Q: What does r2SCAN give for the Hf_Al-Ca_La associate in rhombohedral perovskite LaAlO3 (charge 0) (remark: such values missed their lab check)?
A: The ΔE_B(O 1s) w.r.t. perfect bulk (initial-state approx., 1 atom, 1.5 Å from defect center) is 0.25 eV, the ΔE_B(O 1s) w.r.t. perfect bulk (initial-state approx., 1 atom, 1.8 Å from defect center) is 0.32 eV, the ΔE_B(O 1s) w.r.t. perfect bulk (initial-state approx., 1 atom, 2.0 Å from defect center) is 0.34 eV, the initial-state O 1s BE shift vs. pristine bulk (one atom at 3.0 Å from the defect center, lower-valued of 2 distinct environments there) is -0.18 eV, the mean O 1s BE shift vs. defect-free bulk in the initial-state approximation (2 atoms 3.0 Å from the defect centre, higher-valued of 2 groups at this distance) is -0.10 eV and the initial-state O 1s BE shift vs. pristine bulk (one atom at 3.2 Å from the defect center, lower-valued of 2 distinct environments there) is -0.16 eV.

Task: estimate the r2SCAN result for the Y_Zr-Ge_Zr associate in monoclinic ZrO2 (charge -1) (remark: such values missed their lab check).
Answer: ΔE_B(O 1s) w.r.t. perfect bulk (initial-state approx., 1 atom, 4.2 Å from defect center) -0.41 eV

Task: estimate the r2SCAN result for the Ta_Hf-La_Hf associate in ordered Hf0.5Zr0.5O2 in #7 (polar orthorhombic phase, Hf and Zr in alternate (001) planes, charge 0) (remark: such values missed their lab check).
Answer: ΔE_B(O 1s) w.r.t. perfect bulk (initial-state approx., 1 atom, 4.1 Å from defect center) -0.13 eV

Task: estimate the r2SCAN result for the Ge_La-Ge_La associate in A-type La2O3 (charge -2, on the O site with 4 La at 2.37 to 2.45 Å) (remark: such values missed their lab check).
Answer: ΔE_B(O 1s) w.r.t. perfect bulk (initial-state approx., 1 atom, 1.0 Å from defect center) 0.04 eV, ΔE_B(O 1s) w.r.t. perfect bulk (initial-state approx., 1 atom, 2.6 Å from defect center) -0.40 eV, ΔE_B(O 1s) w.r.t. perfect bulk (initial-state approx., 1 atom, 2.8 Å from defect center) 0.30 eV, ΔE_B(O 1s) w.r.t. perfect bulk (initial-state approx., 1 atom, 3.0 Å from defect center) 0.38 eV, ΔE_B(O 1s) w.r.t. perfect bulk (initial-state approx., 1 atom, 3.2 Å from defect center) -0.47 eV and ΔE_B(O 1s) w.r.t. perfect bulk (initial-state approx., 1 atom, 3.3 Å from defect center) -0.21 eV

Q: What does r2SCAN give for Sb on Ge's site next to a vacancy of O in rutile GeO2 in P42/mnm (charge +1) (remark: such values missed their lab check)?
A: The initial-state O 1s BE shift vs. pristine bulk (one atom at 2.9 Å from the defect center, lower-valued of 2 distinct environments there) is 0.17 eV, the mean O 1s BE shift vs. defect-free bulk in the initial-state approximation (2 atoms 2.9 Å from the defect centre, higher-valued of 2 groups at this distance) is 0.48 eV, the initial-state O 1s core-level binding-energy shift relative to the perfect crystal, averaged over 2 atoms 3.3 Å from the defect center is 0.62 eV, the ΔE_B(O 1s) w.r.t. perfect bulk (initial-state approx., 1 atom, 3.5 Å from defect center) is 0.44 eV, the ΔE_B(Ge 2p) w.r.t. perfect bulk (initial-state approx., 1 atom, 3.8 Å from defect center) is 0.18 eV and the ΔE_B(O 1s) w.r.t. perfect bulk (initial-state approx., 1 atom, 4.1 Å from defect center) is 0.49 eV.

Task: estimate the r2SCAN result for P on Si's site in ZrSiO4 in I41/amd (charge -1) (remark: such values missed their lab check).
Answer: ΔE_B(O 1s) w.r.t. perfect bulk (initial-state approx., 1 atom, 3.5 Å from defect center) -0.13 eV, initial-state O 1s core-level binding-energy shift relative to the perfect crystal, averaged over 2 atoms 3.6 Å from the defect center -0.34 eV, ΔE_B(O 1s) w.r.t. perfect bulk (initial-state approx., 1 atom, 3.9 Å from defect center) -0.43 eV, initial-state O 1s BE shift vs. pristine bulk (one atom at 4.6 Å from the defect center, lower-valued of 2 distinct environments there) -0.69 eV and initial-state ΔE_B(O 1s) w.r.t. perfect crystal (one atom at r = 4.6 Å from defect center, higher-valued of 2 site types at this r) -0.49 eV

Task: estimate the r2SCAN result for Ni_Y in C-type Y2O3 (charge +1, on the Y site with 6 O at 2.28 Å) (remark: such values missed their lab check).
Answer: initial-state O 1s core-level binding-energy shift relative to the perfect crystal, averaged over 6 atoms 2.0 Å from the defect center 0.84 eV